Computed values

Compound & Space group & Functional & Remark & Wavenumber of the lowest-lying optical phonon at the Brillouin zone centre (negative if imaginary) [cm^-1] \\
\hline
orthorhombic BaZn2O3 & #71 & rigid-ion Morse (force field) & doubtful: it relaxed to a cell whose proportions differ from the given one's by over 8% & 101.4 \\
tetragonal TiNi6Ge & #123 & DFT-HSE06 & - & 143.2 \\
cubic TaPtCoZn & #216 & PET-OMat-S (machine-learned potential) & not the ground state & 143.4 \\
Nb2Cr3N5 & P-6m2 & PET-OMat-S (machine-learned potential) & - & 88.37 \\
hexagonal Nb2CrFe3 & #194 & PET-OMat-S (machine-learned potential) & - & 75.70 \\
orthorhombic Sc4NbP5 & #71 & SevenNet-l3i5 (machine-learned potential) & - & 54.73 \\
BAl4N2P3 & I-4m2 & MACE-MPA-0 (machine-learned potential) & - & 109.0 \\
trigonal MgCuS2 & #156 & DFT (LDA) & - & 59.49 \\
cubic ZnRhTe & #216 & DFT-PBEsol & - & 140.6 \\
AuAlS2 & P42/m & PET-OMat-S (machine-learned potential) & - & 49.93 \\
orthorhombic Sb2MoO6 & #41 & PET-OMat-S (machine-learned potential) & - & 42.86 \\
rhombohedral Li2SiSeO6 & #146 & PET-OMat-S (machine-learned potential) & - & 249.4 \\
orthorhombic InAlNAs & #25 & DFT-r2SCAN & - & 115.1 \\
rhombohedral KSbF6 & #148 & DFT-PBEsol & - & 56.86 \\
monoclinic Zr2Ta2NbNi & #12 & PET-OMat-S (machine-learned potential) & - & 47.79 \\
SrZn2Au2Al2 & R-3m & DFT-HSE06 & - & 30.99 \\